Simulation summary

formation of Al(SiCl3)(CH3)2 from Al(CH3)2Cl and SiCl2 via gas-phase insertion | PBE0-D3(BJ)//ωB97X-D3(BJ) | enthalpy of reaction at 298 K -90.8 kJ mol⁻¹
gas-phase dissociative ionization e⁻ + YMeCl2 → YMeCl⁺ + Cl + 2 e⁻ | PBE0-D3(BJ)//ωB97X-D3(BJ) (remark: not checked against measurements) | 0 K thermochemical threshold energy 11.40 eV
NH2 overlayer on HfN(100) with both Hf and N exposed, 1.03 nm² cell | r2SCAN+rVV10//rev-vdW-DF2 (remark: not checked against measurements; the surface itself rearranges; the program warned about an electronic state) | average formation energy per adsorbate at a coverage of 12.7 nm⁻², relative to gas-phase NH3 and H2 -1.12 eV | average formation energy per adsorbate at a coverage of 13.6 nm⁻², relative to gas-phase NH3 and H2 -0.93 eV | average formation energy per adsorbate at a coverage of 14.6 nm⁻², relative to gas-phase NH3 and H2 -0.73 eV
H-covered Si0.75Ge0.25(001)-2×1, strained to the lattice of Si (−1.0%), reaction H* + H* → H2(g) (recombinative desorption) at the two atoms of one dimer (Si-H and Si-H), 2.36 nm² cell | r2SCAN+rVV10 (remark: this method missed its lab check on barriers; one random arrangement of the alloy) | activation energy barrier (Ea) 2.68 eV | reverse activation barrier measured from the adsorbed final state 0.54 eV
two-step (AB) thermal ALD of Mo on single-crystal Mo(110), A = MoCl4, B = B2H6, doses: 10 Pa for 2 s then 100 Pa for 10 s, with 5 s purges | a mean-field microkinetic model on rev-vdW-DF2 (worse than guessing on published processes) (remark: this model missed its lab check; self-limited growth) | net number of Mo atoms deposited per unit area per cycle at 300 °C 19 atoms/nm² | net number of Mo atoms deposited per unit area per cycle at 400 °C 19 atoms/nm²
a-TiO2 with a surface OH coverage of 4.1 per nm², reaction O-H* + MoO2Cl2 → O-MoO2Cl* + HCl at a full inhibitor layer of trimethoxy(propyl)silane (bound by Si(nPr)(OMe)3 + H* → SiC5H13O2* + CH4O; 2.0 per nm²), less one molecule per cell,, 1.46 nm² cell | r2SCAN+rVV10 (remark: one patch of a glass that a learned potential made) | transition-state Bader charge of the reacting H atom 0.48 e | transition-state Bader charge of the reacting Mo atom 2.62 e | transition-state Bader charge of the reacting Cl atom -0.55 e
amorphous gallium zinc oxide with an atomic Ga:Zn ratio of 1:2, O atom (neighbours Zn at 1.83 Å (which has 3 O), Zn at 1.87 Å (4 O), Zn at 1.90 Å (3 O); 3.05 Å from the defect) at an O vacancy (charge +1; the missing O was bonded to 1 Ga and 3 Zn; nearest metals Zn at 1.6 Å, Zn at 1.9 Å, Zn at 2.2 Å, Ga at 3.2 Å and Zn at 3.2 Å) | LAK on r2SCAN geometries (remark: a learned potential made the glass; this form is never the stable one in HSE06) | s-like net spin within the atom's PAW radius 0.008 electrons | p-projected spin density integrated over the atomic PAW sphere 0.057 electrons
the reaction CH2CO* → CH2C* + O* on Ni(111) | RPBE//rev-vdW-DF2 | Ea from the adsorbed reactant 1.10 eV | transition-state energy referenced to the vapor-phase reactant 0.69 eV